DFT results

With ωB97X-D3(BJ), we obtain for gaseous PbH3⁺ (singlet, cation of: lead trihydride) a center–ligand internuclear distance R(Pb–H) of 1.720 angstrom and a H–Pb–H angle of 120 deg.